Simulation summary

crystal, space group, case, measured, functional, remark, magnetic moment [μB/atom]
FePt3, P4/mmm, -, "FePt3 (disordered, Fm-3m): saturation moment per atom 1 μB (disordered by plastic deformation, 24.9 at.% Fe)", WC, not the ground state, 0.88
Co4Pd3Pt2, "C2/m, monoclinic", -, -, DFT-PBEsol, -, 1.02
rosiaite-type NiSb2O6, -, at 1.5 GPa, -, DFT-PBEsol, -, 0.22
Rb2HgRuF6, "Fm-3m, cubic", -, -, DFT-HSE06, -, 0.20
NiCl3, "R-3, rhombohedral", -, -, HSEsol, -, 0.25
gamma-Ni2SiO4, -, at 5 GPa, -, DFT-r2SCAN, -, 0.57
CoCu, P-3m1, at 10 GPa, -, r²SCAN+rVV10, -, 0.88
Fe2Pt, "P-3m1, trigonal", at 20 GPa, -, DFT-r2SCAN, -, 2.14
MnNi6, "C2/m, monoclinic", on the lattice of MnFe6, -, HISS, -, 1.22
AmOCl, -, sheet, -, DFT-r2SCAN, -, 2.00
MgMn2PbO6, "R3, rhombohedral", -, -, DFT-HSE06, -, 0.60
Fe9CoPt2, "C2/m, monoclinic", +4.5% biaxial strain in the (001) plane, -, WC, -, 2.31